HfV2C2 (space group R-3m) by AM05 -> D(E) averaged from about 0.2 eV below to about 0.2 eV above E_F 0.439 states/eV per atom
TeO2 (space group Fdd2, orthorhombic), +1.5% shear strain between [100] and [010] by PET-OMat-S+D3(BJ) (machine-learned potential) (remark: doubtful: it relaxed to a cell whose proportions differ from the given one's by over 8%) -> elastic strain energy 1.146 meV per atom, shear stress σ_s 1.576 GPa
EuGe2-type BaSi2, -1.5% biaxial strain in the (10-10) plane by SOGGA -> D(E) averaged from about 0.2 eV below to about 0.2 eV above E_F 0.401 states/eV per atom, average Fermi velocity 5.838 10⁵ m/s, elastic strain energy 4.318 meV per atom, average in-plane stress (σ_xx + σ_yy)/2 (tensile > 0) -1.842 GPa
Ca2CdNi2 (space group Immm) by vdW-DF-cx -> formation energy from the elements -0.2 eV per atom
Mo2IrSi3 (molybdenum iridium silicide) (space group P4/mmm, tetragonal), +1% biaxial strain in the (110) plane by DFT-HSE06 -> computed electronic band gap 0.0 eV
Ti5MoCN5 (space group P3m1, trigonal) by DFT-r2SCAN -> density ρ 5.971 g cm⁻³, mean nearest-neighbour distance 2.115 Å, lattice parameter a 3.003 Å, cell length c 14.86 Å, ⟨d⟩ from the Mo site to its 6 NNs 2.185 Å
Ni4InSb (nickel indium antimonide) (space group C2/m, monoclinic) by DFT-PBEsol (remark: without LO-TO splitting) -> highest phonon wavenumber at q = 0 (without LO–TO splitting) 228 cm⁻¹
Ag2P2O7 (space group C2/m, monoclinic), +2.25% shear strain between [001] and [010] by r2SCAN+D4 (remark: doubtful: the gap is so narrow that the bands may be crossed or inverted) -> computed electronic band gap 0.0 eV
KNaCu2Se2 (space group P-3m1) by PET-OMAD-S+D3(BJ) (machine-learned potential) (remark: without LO-TO splitting) -> highest phonon wavenumber at q = 0 (without LO–TO splitting) 225 cm⁻¹
Ge5C3 (space group Cm, monoclinic) by PET-OMat-S (machine-learned potential) -> formation energy from the elements 0.6 eV per atom
Cd4TeS3 (space group P-43m) by DFT-r2SCAN -> density ρ 5.056 g cm⁻³, mean nearest-neighbour distance 2.597 Å, lattice parameter a 6.047 Å, average bond length from Te to its 4 closest atoms 2.770 Å, average bond length from S to its 4 closest atoms 2.572 Å
SiS2 (space group Pna2_1, orthorhombic), +1.5% biaxial strain in the (001) plane by PET-OMAD-S (machine-learned potential) -> min. optical phonon freq. at Γ (imag. as negative) 81.62 cm⁻¹
MnFeAuC (space group P2/m) by rev-vdW-DF2 -> net magnetization 1.1 Bohr magnetons per atom
YSi2TaSe8 (space group I-4m2, tetragonal) by DFT-PBEsol (remark: doubtful: the gap is so narrow that the bands may be inverted) -> hole eff. mass (directional harmonic avg.) 0.876 m_0
wurtzite ZnS (space group P63mc), -1% biaxial strain in the (10-10) plane by DFT-r2SCAN -> elastic strain energy 1.841 meV per atom, average in-plane stress (σ_xx + σ_yy)/2 (tensile > 0) -1.443 GPa
Cs2AcLaS3O (space group Pm) by MACE-MPA-0+D3(BJ) (machine-learned potential) -> cell volume per atom 31 A^3/atom
NaVCl3 (sodium vanadium chloride) (space group P6_3/mmc, hexagonal) by MACE-MPA-0 (machine-learned potential) (remark: not the ground state) -> cell volume per atom 24 A^3/atom
Ga2AlB2N5 (space group Cm) by MACE-MPA-0 (machine-learned potential) -> cell volume per atom 9 A^3/atom
SnPtS2SeTe (space group P1, triclinic) by rVV10 -> B_0 39 GPa
TaHfCN (space group R3m, rhombohedral) by DFT-r2SCAN -> cell volume per atom 11 A^3/atom
CsNaZrF6 (cesium sodium zirconium fluoride) (space group P312, trigonal) by DFT-HSE06 -> computed smallest valence-to-conduction band gap at the same k-point 9.039 eV
B2CS (space group I-42d, tetragonal) by SevenNet-l3i5 (machine-learned potential) -> formation energy from the elements -0.2 eV per atom
CoPtNi2N (cobalt platinum nickel nitride) (space group P4/mmm, tetragonal) by MACE-MPA-0 (machine-learned potential) (remark: not the ground state) -> cell volume per atom 11 A^3/atom
WTlOI4 (space group C2/m, monoclinic) by r2SCAN+rVV10 -> average I nearest-neighbor distance 2.730 Å
ScIr2Ga4 intermetallic (space group R-3m, rhombohedral) by DFT-HSE06 -> computed electronic band gap 0.0 eV
Sc2AlSiGe (space group Imm2, orthorhombic) by DFT-HSE06 -> min. optical phonon freq. at Γ (imag. as negative) 128.1 cm⁻¹
AlPd2Ga intermetallic (space group Cmcm, orthorhombic), on the lattice of MgPd2Ga by HSEsol -> D(E) averaged from about 0.2 eV below to about 0.2 eV above E_F 0.254 states/eV per atom
FeIr4Ge3 (iron iridium germanide) (space group P4/mmm, tetragonal) by rev-vdW-DF2 -> computed electronic band gap 0.0 eV
cubic perovskite BaOsO3, at 4 GPa by DFT-HSE06 (remark: without LO-TO splitting) -> highest phonon wavenumber at q = 0 (without LO–TO splitting) 613 cm⁻¹
Ag2GeS3 (space group Cc, monoclinic) by DFT-PBEsol (remark: doubtful: the gap is so narrow that the bands may be inverted) -> conduction-band effective mass 0.08 m_0
GaN (gallium nitride) (space group R3m, rhombohedral) by DFT-PBEsol -> low-frequency dielectric constant 11; vs measured: GaN (2H, P63mc): static permittivity 8.9
Al5AsSb4 (space group I-4, tetragonal), at 0.5 GPa by DFT-r2SCAN -> min. optical phonon freq. at Γ (imag. as negative) 87.40 cm⁻¹, direction-averaged lattice contribution to the thermal conductivity at 300 K 40.09 W m⁻¹ K⁻¹, basal-plane (⊥ c) lattice thermal conductivity at T = 300 K 40.05 W m⁻¹ K⁻¹, lattice thermal conductivity in the c direction at 300 K 40.19 W m⁻¹ K⁻¹, average lattice thermal conductivity of the isotopically pure crystal at 300 K 41.04 W m⁻¹ K⁻¹